Relaxed structures from a DFT study of interstitial Cu inside the layer in free-standing monolayer 2H-MoSe2

They can include metastable forms and reference structures, such as a clean host or a free molecule. Learned potentials proposed many of the starting structures, and made any amorphous part.

A slab (CuMo36Se72, charge +2, net moment 1 μB), relaxed in r2SCAN+rVV10:
109
Lattice="19.822 0 0 -9.911 17.1663 0 0 0 19" pbc="T T F"
Se 0.042 2.205 7.477
Se -1.659 5.032 7.456
Se 4.775 16.103 7.474
Se 8.105 16.059 7.508
Se 9.889 1.914 7.624
Se 13.21 1.904 7.57
Se 16.611 1.865 7.559
Se 11.554 4.772 7.61
Se 14.866 4.788 7.565
Se 1.698 4.872 7.619
Se 3.333 7.648 7.643
Se 9.912 7.627 7.647
Se 13.199 7.648 7.621
Se -3.33 7.721 7.596
Se 0.023 7.728 7.604
Se -1.669 10.54 7.629
Se 1.646 10.509 7.621
Se 4.962 10.466 7.644
Se 3.256 13.301 7.612
Se 6.578 13.276 7.627
Se -0.036 13.361 7.632
Se 1.585 16.203 7.605
Se 6.583 1.904 7.691
Se 4.969 4.738 7.68
Se 8.255 4.764 7.65
Se 6.623 7.618 7.652
Se -4.975 10.533 7.655
Se 8.285 10.481 7.679
Se 11.562 10.498 7.689
Se -3.337 13.379 7.697
Se -1.697 16.22 7.665
Se 3.279 1.825 7.791
Se -6.625 13.39 7.789
Se 9.983 13.363 7.776
Se -5.013 16.21 7.798
Se -8.426 16.296 8.174
Mo 18.554 0.789 9.078
Mo 14.895 2.856 9.187
Mo -1.593 3.279 9.156
Mo -3.307 5.79 9.225
Mo 6.34 16.923 9.167
Mo 3.275 17.145 9.233
Mo 9.896 0.011 9.288
Mo 8.266 2.863 9.317
Mo 11.578 2.853 9.256
Mo 1.673 3.012 9.299
Mo 6.616 5.722 9.321
Mo 9.921 5.714 9.295
Mo 13.229 5.717 9.253
Mo -0.001 5.822 9.252
Mo 3.323 5.752 9.314
Mo -1.655 8.628 9.27
Mo 1.667 8.621 9.288
Mo 4.973 8.577 9.311
Mo 8.264 8.564 9.32
Mo 11.565 8.566 9.314
Mo 14.852 8.604 9.283
Mo 3.292 11.425 9.291
Mo 6.596 11.414 9.317
Mo -3.305 11.452 9.324
Mo -0.004 11.458 9.292
Mo 8.196 14.197 9.308
Mo -1.652 14.311 9.327
Mo 1.629 14.298 9.276
Mo 4.901 14.268 9.26
Mo 6.621 0.014 9.372
Mo 4.963 2.859 9.379
Mo 9.918 11.415 9.374
Mo 13.224 11.416 9.366
Mo -4.928 14.291 9.434
Mo -8.19 14.214 9.579
Mo -6.531 17.104 9.594
Cu -9.346 16.923 10.281
Se 16.662 1.841 10.715
Se 9.948 1.917 10.947
Se 13.273 1.907 10.876
Se -0.013 2.093 10.918
Se 14.898 4.736 10.874
Se 11.594 4.752 10.924
Se 13.229 7.596 10.943
Se -3.315 7.662 10.919
Se 0.002 7.699 10.935
Se 3.269 13.33 10.939
Se 1.64 16.219 10.923
Se 8.204 16.168 10.904
Se 6.643 1.933 11.02
Se 4.969 4.797 10.996
Se 8.283 4.771 10.97
Se -1.668 4.949 10.96
Se 1.637 4.886 10.96
Se 6.616 7.622 10.983
Se 9.921 7.601 10.971
Se 3.31 7.66 10.967
Se 11.568 10.434 11.014
Se -4.93 10.452 10.989
Se -1.641 10.497 10.96
Se 1.646 10.505 10.959
Se 4.94 10.476 10.97
Se 8.239 10.451 10.996
Se -3.24 13.32 11.026
Se 6.534 13.318 10.967
Se 0.013 13.353 10.963
Se -1.605 16.219 10.99
Se 4.839 16.151 10.961
Se 3.277 1.984 11.065
Se -6.498 13.206 11.122
Se 9.842 13.291 11.071
Se -4.782 16.185 11.126
Se -7.808 15.928 11.544

A slab (CuMo36Se72, charge +2, net moment 1 μB), relaxed in r2SCAN+rVV10:
109
Lattice="19.822 0 0 -9.911 17.1663 0 0 0 19" pbc="T T F"
Se 0.098 2.325 7.389
Se 7.947 15.919 7.388
Se 16.679 1.814 7.61
Se 13.217 1.895 7.621
Se 14.878 4.773 7.621
Se -1.654 4.955 7.582
Se 4.793 16.121 7.582
Se 6.593 1.913 7.745
Se 9.891 1.909 7.677
Se 8.253 4.771 7.712
Se 11.553 4.774 7.658
Se 1.714 4.883 7.71
Se 3.327 7.65 7.741
Se 6.614 7.625 7.741
Se 9.906 7.633 7.712
Se 13.204 7.646 7.677
Se -3.316 7.687 7.673
Se 0.019 7.699 7.696
Se -4.972 10.521 7.716
Se -1.665 10.52 7.709
Se 1.645 10.494 7.722
Se 4.95 10.46 7.741
Se 11.551 10.5 7.745
Se 6.54 13.24 7.71
Se -0.032 13.348 7.709
Se 3.253 13.301 7.696
Se -1.686 16.212 7.716
Se 1.596 16.194 7.673
Se 3.325 1.837 7.816
Se 4.97 4.757 7.754
Se 8.276 10.483 7.754
Se -6.64 13.4 7.846
Se -3.333 13.369 7.751
Se 9.983 13.368 7.816
Se -5.013 16.217 7.846
Se -8.461 16.329 8.13
Mo 18.962 0.496 8.684
Mo 14.902 2.841 9.247
Mo -1.587 3.095 9.226
Mo 6.437 16.993 9.226
Mo 9.9 0.007 9.345
Mo 1.681 2.949 9.329
Mo 11.579 2.856 9.302
Mo 13.228 5.711 9.302
Mo -3.307 5.751 9.301
Mo -0.013 5.789 9.337
Mo 14.855 8.589 9.345
Mo 8.197 14.236 9.328
Mo 4.892 14.283 9.337
Mo 3.277 17.155 9.301
Mo 6.631 0.014 9.414
Mo 4.966 2.865 9.434
Mo 8.273 2.866 9.372
Mo 6.622 5.721 9.398
Mo 9.923 5.715 9.353
Mo 3.332 5.752 9.405
Mo -1.657 8.608 9.355
Mo 1.658 8.602 9.388
Mo 4.967 8.577 9.41
Mo 8.268 8.571 9.398
Mo 11.565 8.568 9.372
Mo -3.309 11.447 9.388
Mo 3.29 11.43 9.388
Mo 6.596 11.405 9.405
Mo 9.913 11.433 9.434
Mo 13.214 11.417 9.415
Mo -0.01 11.45 9.378
Mo -1.657 14.309 9.388
Mo 1.628 14.297 9.355
Mo -4.932 14.292 9.473
Mo -8.211 14.27 9.623
Mo -6.553 17.142 9.623
Cu -9.364 16.854 10.42
Se 16.576 1.874 10.816
Se 13.264 1.918 10.932
Se -0.039 1.981 10.855
Se 14.882 4.721 10.932
Se 8.177 16.211 10.854
Se 9.955 1.917 10.998
Se 11.599 4.748 10.975
Se -1.677 4.844 11.004
Se 1.633 4.823 11.017
Se 8.295 4.766 11.036
Se -3.319 7.629 10.991
Se 9.931 7.599 11.036
Se 13.228 7.587 10.998
Se -0.013 7.661 11.026
Se -4.94 10.448 11.045
Se -1.655 10.487 11.037
Se 1.636 10.5 11.049
Se 3.27 13.348 11.026
Se 6.55 13.341 11.017
Se 0.002 13.356 11.037
Se -1.607 16.221 11.045
Se 1.645 16.226 10.991
Se 4.877 16.197 11.004
Se 6.651 1.929 11.069
Se 3.294 1.973 11.118
Se 4.978 4.788 11.074
Se 3.303 7.648 11.068
Se 6.625 7.619 11.066
Se 11.566 10.442 11.069
Se 4.939 10.482 11.068
Se 8.253 10.462 11.074
Se -6.511 13.217 11.149
Se -3.254 13.323 11.082
Se 9.849 13.327 11.118
Se -4.791 16.197 11.149
Se -7.768 15.929 11.612

A slab (CuMo36Se72, net moment 1 μB), relaxed in r2SCAN+rVV10:
109
Lattice="19.822 0 0 -9.911 17.1663 0 0 0 19" pbc="T T F"
Se 0.121 2.252 7.407
Se 8.022 15.935 7.407
Se -1.635 4.949 7.526
Se 4.808 16.108 7.527
Se 16.678 1.815 7.595
Se 9.898 1.906 7.616
Se 13.232 1.887 7.569
Se 11.563 4.768 7.601
Se 14.892 4.763 7.569
Se 13.209 7.642 7.616
Se -3.311 7.688 7.607
Se 0.022 7.699 7.631
Se -4.974 10.527 7.646
Se -1.666 10.522 7.636
Se 1.644 10.495 7.649
Se -0.034 13.348 7.636
Se 3.255 13.297 7.631
Se -1.692 16.21 7.647
Se 1.598 16.19 7.607
Se 6.593 1.91 7.685
Se 4.968 4.759 7.696
Se 8.257 4.768 7.652
Se 1.713 4.873 7.653
Se 6.615 7.625 7.678
Se 9.91 7.632 7.652
Se 3.326 7.65 7.673
Se 4.949 10.46 7.673
Se 8.273 10.484 7.696
Se 11.554 10.501 7.684
Se 6.547 13.246 7.653
Se -3.343 13.375 7.682
Se 3.327 1.843 7.775
Se -6.658 13.417 7.78
Se 9.978 13.363 7.775
Se -5.038 16.224 7.78
Se -8.556 16.384 8.157
Mo 18.865 0.553 8.837
Mo 11.588 2.848 9.243
Mo 14.911 2.835 9.202
Mo -1.569 3.12 9.193
Mo 13.238 5.707 9.243
Mo -3.298 5.763 9.241
Mo 6.424 16.965 9.193
Mo 3.271 17.141 9.241
Mo 6.627 0.005 9.346
Mo 9.898 -0.001 9.277
Mo 8.278 2.862 9.308
Mo 1.711 2.981 9.303
Mo 6.626 5.722 9.334
Mo 9.929 5.712 9.29
Mo -0.001 5.802 9.281
Mo 3.328 5.765 9.343
Mo -4.961 8.595 9.276
Mo -1.654 8.615 9.284
Mo 1.659 8.61 9.317
Mo 4.963 8.579 9.342
Mo 8.268 8.567 9.333
Mo 11.572 8.566 9.308
Mo -3.308 11.449 9.314
Mo 3.284 11.425 9.318
Mo 6.582 11.402 9.343
Mo 13.221 11.424 9.346
Mo -0.012 11.451 9.303
Mo 8.185 14.193 9.303
Mo -1.658 14.307 9.314
Mo 1.624 14.291 9.284
Mo 4.886 14.266 9.281
Mo 4.979 2.87 9.376
Mo 9.915 11.419 9.375
Mo -4.941 14.297 9.405
Mo -8.222 14.263 9.565
Mo -6.553 17.155 9.565
Cu -9.432 16.892 10.547
Se 16.598 1.862 10.767
Se 9.957 1.908 10.931
Se 13.268 1.905 10.875
Se -0.011 2.04 10.874
Se 11.605 4.744 10.91
Se 14.896 4.724 10.874
Se -3.314 7.641 10.924
Se 13.237 7.589 10.931
Se 1.636 16.216 10.924
Se 8.14 16.156 10.874
Se 6.656 1.92 11.002
Se 4.98 4.796 11.009
Se 8.298 4.763 10.968
Se -1.669 4.876 10.953
Se 1.643 4.853 10.979
Se 6.623 7.62 10.996
Se 9.935 7.599 10.968
Se -0.01 7.676 10.959
Se 3.302 7.659 11
Se 11.577 10.442 11.002
Se -4.937 10.456 10.972
Se -1.655 10.493 10.963
Se 1.63 10.503 10.978
Se 4.929 10.477 11
Se 8.247 10.455 11.009
Se -3.26 13.327 11.005
Se 3.258 13.337 10.959
Se 6.53 13.317 10.979
Se -0.004 13.353 10.963
Se -1.613 16.214 10.972
Se 4.854 16.173 10.953
Se 3.307 1.987 11.061
Se -6.519 13.229 11.085
Se 9.843 13.309 11.061
Se -4.805 16.197 11.085
Se -7.772 15.931 11.593

A slab (CuMo36Se72, net moment 1 μB), relaxed in r2SCAN+rVV10:
109
Lattice="19.822 0 0 -9.911 17.1663 0 0 0 19" pbc="T T F"
Se -1.647 4.978 7.587
Se 4.745 16.088 7.568
Se 8.075 16.077 7.627
Se 16.612 1.835 7.704
Se 9.909 1.917 7.699
Se 13.22 1.9 7.665
Se 0.038 2.124 7.662
Se 1.702 4.824 7.721
Se 8.27 4.778 7.721
Se 11.568 4.779 7.695
Se 14.879 4.772 7.671
Se 3.327 7.642 7.716
Se 6.626 7.633 7.723
Se 9.918 7.645 7.718
Se 13.207 7.65 7.701
Se -3.322 7.696 7.686
Se 0.024 7.69 7.695
Se -4.97 10.527 7.717
Se -1.664 10.513 7.697
Se 1.637 10.486 7.693
Se 4.949 10.463 7.708
Se 8.277 10.504 7.737
Se 11.558 10.522 7.747
Se -0.033 13.34 7.693
Se 3.233 13.285 7.679
Se 6.538 13.282 7.691
Se -3.315 13.363 7.741
Se -1.66 16.209 7.713
Se 1.583 16.191 7.677
Se 3.351 1.874 7.844
Se 6.621 1.913 7.756
Se 4.979 4.768 7.752
Se -6.607 13.399 7.81
Se 9.961 13.411 7.818
Se -4.926 16.211 7.789
Se -8.322 16.295 8.083
Mo 18.512 0.718 9.268
Mo 14.889 2.843 9.3
Mo 11.586 2.857 9.339
Mo -1.598 3.227 9.296
Mo 13.235 5.724 9.341
Mo -3.303 5.781 9.33
Mo 1.616 14.281 9.346
Mo 4.853 14.251 9.339
Mo 6.28 16.896 9.296
Mo 3.246 17.133 9.32
Mo 9.904 0.001 9.356
Mo 5.006 2.885 9.438
Mo 8.291 2.873 9.383
Mo 1.725 2.99 9.427
Mo 6.633 5.739 9.389
Mo 9.929 5.731 9.367
Mo 0.011 5.799 9.355
Mo 3.326 5.766 9.395
Mo -4.966 8.609 9.358
Mo -1.651 8.614 9.352
Mo 1.666 8.609 9.365
Mo 4.966 8.583 9.378
Mo 8.269 8.591 9.383
Mo 11.568 8.59 9.379
Mo -6.593 11.444 9.409
Mo -3.298 11.445 9.38
Mo -0.008 11.443 9.359
Mo 3.278 11.413 9.359
Mo 6.579 11.417 9.377
Mo 9.908 11.457 9.418
Mo 8.148 14.212 9.374
Mo -1.641 14.302 9.379
Mo -3.243 17.159 9.414
Mo -4.906 14.305 9.453
Mo -8.184 14.273 9.56
Mo -6.418 17.138 9.567
Cu 1.03 0.369 10.001
Se 16.625 1.814 10.854
Se 9.952 1.913 11.017
Se 13.254 1.897 10.971
Se 14.893 4.738 10.974
Se 8.293 4.782 11.037
Se 11.593 4.763 11.002
Se 6.624 7.642 11.044
Se 9.925 7.629 11.034
Se 13.225 7.619 11.016
Se -3.316 7.667 11.004
Se 0.007 7.687 11.019
Se 3.314 7.665 11.044
Se -4.939 10.479 11.044
Se -1.646 10.493 11.028
Se 1.637 10.493 11.029
Se 4.934 10.477 11.035
Se 8.245 10.487 11.049
Se -0.001 13.337 11.027
Se 3.239 13.305 11.015
Se 6.506 13.308 11.035
Se 8.094 16.135 10.994
Se -1.596 16.204 11.05
Se 1.618 16.199 11.001
Se 6.673 1.922 11.068
Se 3.373 1.979 11.122
Se -0.031 2.087 11.078
Se 4.989 4.814 11.062
Se -1.661 4.941 11.063
Se 1.667 4.874 11.066
Se 11.563 10.483 11.057
Se -6.514 13.276 11.131
Se -3.248 13.324 11.066
Se 9.861 13.367 11.089
Se 4.772 16.115 11.063
Se -4.773 16.183 11.158
Se -7.916 16.016 11.432

A slab (CuMo36Se72, net moment 1 μB), relaxed in r2SCAN+rVV10:
109
Lattice="19.822 0 0 -9.911 17.1663 0 0 0 19" pbc="T T F"
Se 3.295 1.911 7.223
Se 6.597 1.912 7.203
Se 9.904 1.912 7.194
Se 13.21 1.912 7.203
Se 16.512 1.911 7.223
Se -1.659 4.761 7.216
Se 1.645 4.761 7.217
Se 4.948 4.769 7.203
Se 8.252 4.772 7.194
Se 11.556 4.772 7.193
Se 14.86 4.769 7.203
Se -3.31 7.632 7.197
Se -0.007 7.626 7.202
Se 3.296 7.632 7.197
Se 6.6 7.633 7.195
Se 9.904 7.634 7.194
Se 13.207 7.633 7.194
Se -4.963 10.495 7.196
Se -1.659 10.494 7.195
Se 1.646 10.494 7.196
Se 4.95 10.496 7.197
Se 8.255 10.497 7.203
Se 11.553 10.496 7.203
Se -6.624 13.361 7.216
Se -3.317 13.359 7.201
Se -0.007 13.356 7.195
Se 3.303 13.359 7.202
Se 6.61 13.361 7.217
Se 9.904 13.357 7.223
Se -4.972 16.222 7.216
Se -1.66 16.217 7.196
Se 1.646 16.217 7.197
Se 4.958 16.222 7.216
Se -0.007 1.893 7.267
Se -8.282 16.226 7.266
Se 8.268 16.226 7.267
Mo 3.313 0.022 8.89
Mo 6.608 0.005 8.86
Mo 9.904 0.005 8.852
Mo 13.201 0.005 8.86
Mo 16.494 0.023 8.89
Mo 19.815 0.004 8.939
Mo 1.669 2.869 8.891
Mo 4.954 2.868 8.869
Mo 8.255 2.867 8.853
Mo 11.553 2.867 8.853
Mo 14.853 2.869 8.869
Mo 18.139 2.87 8.89
Mo -0.007 5.726 8.87
Mo 3.301 5.731 8.861
Mo 6.603 5.728 8.853
Mo 9.904 5.726 8.85
Mo 13.205 5.728 8.853
Mo 16.507 5.732 8.861
Mo -1.659 8.588 8.854
Mo 1.645 8.588 8.854
Mo 4.949 8.587 8.853
Mo 8.252 8.584 8.853
Mo 11.556 8.584 8.853
Mo 14.859 8.587 8.852
Mo -3.31 11.447 8.854
Mo -0.007 11.448 8.852
Mo 3.296 11.448 8.854
Mo 6.598 11.442 8.861
Mo 9.904 11.442 8.869
Mo 13.211 11.441 8.86
Mo -4.962 14.309 8.869
Mo -1.658 14.309 8.854
Mo 1.644 14.309 8.854
Mo 4.948 14.309 8.87
Mo 8.261 14.286 8.891
Mo 11.548 14.285 8.89
Se 6.613 1.914 10.518
Se 9.904 1.912 10.51
Se 13.195 1.914 10.517
Se -1.671 4.796 10.529
Se 1.656 4.795 10.53
Se 4.957 4.782 10.518
Se 8.255 4.774 10.509
Se 11.553 4.774 10.509
Se 14.851 4.782 10.517
Se -3.313 7.64 10.513
Se -0.007 7.641 10.516
Se 3.299 7.64 10.513
Se 6.601 7.633 10.51
Se 9.904 7.63 10.509
Se 13.207 7.633 10.51
Se -4.957 10.489 10.513
Se -1.657 10.495 10.51
Se 1.643 10.495 10.511
Se 4.944 10.489 10.513
Se 8.248 10.482 10.518
Se 11.56 10.482 10.518
Se -6.6 13.334 10.529
Se 6.586 13.334 10.53
Se -3.303 13.351 10.516
Se -0.007 13.354 10.51
Se 3.29 13.351 10.516
Se -4.936 16.215 10.529
Se -1.651 16.215 10.513
Se 1.638 16.215 10.513
Se 4.922 16.215 10.529
Se 3.323 1.926 10.551
Se 16.485 1.926 10.551
Se -0.007 2 10.599
Se 9.904 13.326 10.552
Se -8.189 16.172 10.599
Se 8.175 16.173 10.599
Cu 19.815 0.004 11.807

A slab (CuMo36Se72, net moment 3 μB), relaxed in r2SCAN+rVV10:
109
Lattice="19.822 0 0 -9.911 17.1663 0 0 0 19" pbc="T T F"
Se 0.062 2.16 7.508
Se -1.644 5.021 7.459
Se 8.073 16.032 7.509
Se 4.742 16.08 7.46
Se 16.62 1.849 7.559
Se 9.89 1.911 7.611
Se 13.212 1.894 7.555
Se 8.255 4.766 7.64
Se 11.559 4.771 7.599
Se 14.877 4.779 7.555
Se 1.696 4.867 7.611
Se 3.327 7.649 7.634
Se 6.62 7.622 7.648
Se 9.911 7.634 7.64
Se 13.202 7.646 7.611
Se -3.325 7.714 7.586
Se 0.021 7.726 7.594
Se -4.974 10.529 7.643
Se -1.671 10.532 7.614
Se 1.637 10.5 7.61
Se 4.951 10.462 7.634
Se -0.045 13.349 7.614
Se 3.232 13.287 7.595
Se 6.545 13.265 7.612
Se -1.693 16.21 7.643
Se 1.569 16.19 7.586
Se 6.589 1.902 7.681
Se 4.963 4.748 7.673
Se 8.281 10.494 7.674
Se 11.559 10.509 7.681
Se -3.335 13.37 7.68
Se 3.308 1.821 7.781
Se -6.617 13.394 7.769
Se 9.988 13.391 7.781
Se -4.996 16.2 7.768
Se -8.437 16.316 8.179
Mo 18.519 0.753 9.086
Mo 11.581 2.848 9.24
Mo 14.898 2.843 9.173
Mo -1.584 3.258 9.154
Mo 13.235 5.713 9.24
Mo -3.298 5.791 9.215
Mo -0.005 5.832 9.244
Mo 4.859 14.255 9.244
Mo 6.299 16.91 9.155
Mo 3.248 17.128 9.216
Mo 9.891 0 9.27
Mo 8.272 2.863 9.302
Mo 1.702 3.014 9.294
Mo 6.618 5.723 9.31
Mo 9.922 5.716 9.281
Mo 3.318 5.766 9.307
Mo -4.966 8.601 9.27
Mo -1.654 8.629 9.26
Mo 1.662 8.62 9.279
Mo 4.963 8.58 9.302
Mo 8.264 8.573 9.31
Mo 11.568 8.571 9.302
Mo -3.302 11.446 9.309
Mo 3.277 11.418 9.28
Mo 6.577 11.41 9.308
Mo -0.012 11.452 9.279
Mo 8.154 14.185 9.295
Mo -1.652 14.303 9.309
Mo 1.612 14.285 9.26
Mo 4.973 2.866 9.364
Mo -6.591 11.421 9.351
Mo 9.916 11.427 9.364
Mo -4.919 14.285 9.414
Mo -3.276 17.164 9.351
Mo -8.153 14.236 9.561
Mo -6.492 17.107 9.561
Cu -9.383 16.861 10.291
Se 16.656 1.829 10.707
Se 9.95 1.911 10.927
Se 13.271 1.895 10.857
Se 0.007 2.04 10.885
Se 11.598 4.748 10.905
Se 14.906 4.726 10.857
Se -1.661 4.941 10.946
Se 13.232 7.594 10.927
Se -3.312 7.657 10.907
Se -0.001 7.698 10.926
Se -1.644 10.494 10.949
Se 1.635 10.501 10.948
Se 0.002 13.344 10.949
Se 3.245 13.319 10.927
Se 4.803 16.135 10.947
Se 8.149 16.14 10.886
Se 1.625 16.207 10.907
Se 6.649 1.925 10.997
Se 3.294 1.979 11.042
Se 4.966 4.802 10.982
Se 8.285 4.77 10.955
Se 1.637 4.88 10.96
Se 6.614 7.625 10.967
Se 9.923 7.606 10.955
Se 3.304 7.663 10.96
Se 11.569 10.446 10.997
Se -4.929 10.451 10.973
Se 4.927 10.474 10.96
Se 8.236 10.464 10.982
Se -3.239 13.315 11.007
Se 6.505 13.309 10.96
Se 9.845 13.322 11.044
Se -1.604 16.21 10.973
Se -6.487 13.213 11.108
Se -4.774 16.178 11.109
Se -7.794 15.944 11.541

A slab (CuMo36Se72, charge +1, net moment 2 μB), relaxed in r2SCAN+rVV10:
109
Lattice="19.822 0 0 -9.911 17.1663 0 0 0 19" pbc="T T F"
Se 0.069 2.159 7.49
Se -1.643 5.003 7.456
Se 8.079 16.034 7.49
Se 4.76 16.094 7.456
Se 9.893 1.915 7.606
Se 13.213 1.902 7.553
Se 16.616 1.855 7.55
Se 8.261 4.769 7.634
Se 11.56 4.774 7.595
Se 14.874 4.779 7.553
Se 1.707 4.86 7.606
Se 3.332 7.65 7.626
Se 6.625 7.624 7.64
Se 9.915 7.634 7.634
Se 13.203 7.648 7.606
Se -3.324 7.707 7.583
Se 0.024 7.716 7.591
Se -4.976 10.532 7.64
Se -1.671 10.531 7.611
Se 1.64 10.502 7.604
Se 4.955 10.463 7.626
Se 3.244 13.294 7.591
Se 6.558 13.265 7.606
Se -0.041 13.354 7.611
Se -1.694 16.216 7.64
Se 1.578 16.198 7.583
Se 6.593 1.907 7.676
Se 4.973 4.753 7.666
Se 8.285 10.49 7.666
Se 11.559 10.509 7.676
Se -3.34 13.377 7.678
Se 3.315 1.831 7.776
Se -6.632 13.405 7.775
Se 9.986 13.386 7.775
Se -5.01 16.213 7.775
Se -8.454 16.329 8.179
Mo 18.553 0.737 9.069
Mo 14.898 2.847 9.173
Mo 11.583 2.853 9.238
Mo -1.575 3.24 9.152
Mo 13.236 5.715 9.238
Mo -3.299 5.777 9.212
Mo 0.007 5.815 9.241
Mo 4.882 14.259 9.241
Mo 6.321 16.917 9.152
Mo 3.262 17.141 9.212
Mo 6.633 0.006 9.348
Mo 9.894 0.006 9.266
Mo 8.276 2.868 9.298
Mo 1.709 3.01 9.295
Mo 6.625 5.727 9.305
Mo 9.925 5.718 9.278
Mo 3.326 5.765 9.301
Mo -4.966 8.601 9.266
Mo -1.652 8.622 9.254
Mo 1.666 8.618 9.272
Mo 4.968 8.58 9.295
Mo 8.267 8.572 9.305
Mo 11.569 8.572 9.298
Mo -6.596 11.426 9.348
Mo -3.304 11.449 9.304
Mo 3.285 11.421 9.272
Mo 6.585 11.41 9.301
Mo -0.008 11.453 9.273
Mo 8.163 14.188 9.295
Mo -1.652 14.309 9.304
Mo 1.622 14.293 9.254
Mo 4.976 2.874 9.361
Mo 9.914 11.426 9.36
Mo -4.928 14.294 9.413
Mo -8.18 14.241 9.569
Mo -6.508 17.136 9.569
Cu -9.388 16.872 10.312
Se 16.663 1.828 10.702
Se 9.952 1.914 10.925
Se 13.272 1.901 10.859
Se 0.011 2.048 10.895
Se 14.904 4.728 10.859
Se 11.599 4.752 10.905
Se -1.656 4.929 10.941
Se 13.233 7.597 10.925
Se -3.31 7.653 10.902
Se 0.003 7.692 10.92
Se -1.642 10.492 10.941
Se 1.639 10.502 10.94
Se 0.007 13.349 10.941
Se 3.255 13.324 10.92
Se 4.818 16.143 10.941
Se 8.147 16.139 10.894
Se 1.632 16.213 10.902
Se 6.654 1.932 10.995
Se 4.975 4.81 10.979
Se 8.289 4.774 10.953
Se 1.647 4.882 10.955
Se 6.618 7.628 10.963
Se 9.925 7.607 10.953
Se 3.309 7.665 10.954
Se 11.569 10.445 10.995
Se -4.929 10.454 10.969
Se 4.931 10.475 10.954
Se 8.237 10.459 10.979
Se -3.241 13.32 11.003
Se 6.51 13.306 10.954
Se -1.604 16.215 10.969
Se 3.309 1.993 11.051
Se -6.495 13.218 11.104
Se 9.843 13.311 11.051
Se -4.781 16.189 11.104
Se -7.794 15.948 11.544

A slab (CuMo36Se72, charge +1), relaxed in r2SCAN+rVV10:
109
Lattice="19.822 0 0 -9.911 17.1663 0 0 0 19" pbc="T T F"
Se 0.113 2.262 7.379
Se 8.011 15.939 7.38
Se -1.638 4.927 7.549
Se 4.827 16.122 7.549
Se 16.671 1.82 7.6
Se 9.894 1.909 7.627
Se 13.226 1.893 7.577
Se 11.556 4.772 7.613
Se 14.885 4.766 7.576
Se 13.204 7.643 7.627
Se -3.31 7.679 7.621
Se 0.022 7.688 7.646
Se 3.266 13.304 7.647
Se 1.607 16.194 7.622
Se 6.586 1.917 7.695
Se 4.965 4.758 7.71
Se 8.252 4.771 7.665
Se 1.711 4.854 7.68
Se 3.326 7.645 7.692
Se 6.613 7.626 7.697
Se 9.905 7.634 7.665
Se -4.974 10.522 7.657
Se -1.662 10.517 7.65
Se 1.649 10.493 7.668
Se 4.954 10.465 7.693
Se 8.273 10.488 7.71
Se 11.544 10.503 7.696
Se -0.027 13.348 7.65
Se 6.564 13.259 7.68
Se -3.335 13.37 7.687
Se -1.689 16.213 7.657
Se 3.324 1.834 7.784
Se -6.657 13.415 7.791
Se 9.985 13.37 7.784
Se -5.036 16.224 7.791
Se -8.463 16.33 8.002
Mo 19.055 0.444 8.737
Mo 14.906 2.839 9.21
Mo -1.566 3.072 9.203
Mo 6.47 16.988 9.203
Mo 9.901 0.004 9.288
Mo 1.675 2.931 9.317
Mo 8.273 2.864 9.321
Mo 11.583 2.852 9.254
Mo -3.301 5.747 9.253
Mo 9.924 5.714 9.305
Mo 13.233 5.709 9.254
Mo -0.009 5.786 9.296
Mo -1.653 8.607 9.298
Mo 1.657 8.602 9.335
Mo 11.567 8.568 9.321
Mo 14.858 8.591 9.288
Mo -3.308 11.448 9.324
Mo 3.291 11.431 9.336
Mo -0.01 11.45 9.318
Mo -1.657 14.307 9.324
Mo 1.631 14.295 9.299
Mo 4.897 14.282 9.296
Mo 8.212 14.251 9.317
Mo 3.285 17.152 9.253
Mo 6.625 0.01 9.354
Mo 4.965 2.869 9.39
Mo 6.622 5.719 9.351
Mo 3.329 5.753 9.362
Mo 4.962 8.58 9.361
Mo 8.269 8.572 9.351
Mo 6.594 11.407 9.362
Mo 9.909 11.431 9.39
Mo 13.215 11.424 9.354
Mo -4.935 14.294 9.407
Mo -8.233 14.289 9.568
Mo -6.582 17.15 9.569
Cu -9.375 16.862 10.541
Se 16.582 1.871 10.787
Se 9.954 1.911 10.944
Se 13.263 1.911 10.887
Se -0.037 1.994 10.868
Se 11.601 4.746 10.925
Se 14.888 4.725 10.887
Se -3.315 7.631 10.935
Se 13.233 7.59 10.944
Se 1.645 16.223 10.935
Se 8.17 16.203 10.867
Se 6.65 1.921 11.014
Se -1.673 4.846 10.958
Se 1.636 4.828 10.984
Se 4.976 4.791 11.029
Se 8.295 4.763 10.985
Se 6.623 7.62 11.014
Se 9.934 7.6 10.985
Se -0.013 7.664 10.975
Se 3.3 7.652 11.018
Se 11.573 10.446 11.014
Se -4.94 10.456 10.982
Se -1.656 10.49 10.975
Se 1.633 10.502 10.993
Se 4.935 10.483 11.019
Se 8.25 10.461 11.03
Se -3.258 13.326 11.015
Se 3.268 13.347 10.975
Se 6.55 13.336 10.984
Se -0.001 13.356 10.975
Se -1.614 16.217 10.982
Se 4.88 16.193 10.959
Se 3.299 1.968 11.076
Se -6.519 13.232 11.079
Se 9.856 13.325 11.077
Se -4.808 16.196 11.079
Se -7.745 15.915 11.621
